Calculated properties

| Crystal | Case | Method | Remark | Result |
|---|---|---|---|---|
| clean α-Al2O3(0001) slab | Nb atom (in Cl4Nb; bonded to 4 Cl, and to 3 O of the surface) of reacted NbCl5 (split into Cl4Nb (on Al and O) and Cl (on Al)), θ = 0.73 nm⁻² | r2SCAN on r2SCAN+rVV10 geometries | other products may be lower | ground-state partial charge on Nb from Bader analysis 2.52 e |
| one Nb atom on free-standing monolayer GaS with one S vacancy in the upper face | where it lands from above | r2SCAN+rVV10 | the atom pulls one of the sheet's from its place | QTAIM charge of Nb 0.93 e; local magnetic moment on the Nb atom from Hirshfeld partitioning 0.92 μ_B; total spin magnetic moment 1 μ_B; nearest-neighbour Nb–Ga distance 2.53 Å; nearest-neighbour Nb–S distance 2.57 Å |
| cassiterite (SnO2) | In_Sn-Nb_Sn complex, charge 0, atom: Nb with 6 O at 1.91 to 2.05 Å, part of the defect | r2SCAN meta-GGA | - | ground-state q_Bader(Nb) 2.87 e |
| 1T-ZrS2 monolayer, free-standing, with one top-side S point vacancy and one Nb atom | landing site for approach from below | r2SCAN+rVV10 | - | QTAIM charge of Nb 0.82 e; nearest-neighbour Nb–S distance 2.36 Å; nearest-neighbour Nb–Zr distance 2.97 Å |